the Ag-containing Σ = 17 (530)[001] symmetrical tilt boundary in BCC Mo (GB solute coverage = 1.15 atoms nm⁻²) was studied in RPBE (remark: the same calculation in r2SCAN missed its lab check), where its min. E_seg, E(most stable segregation site) − E(most stable site in bulk Mo) equals -0.85 eV.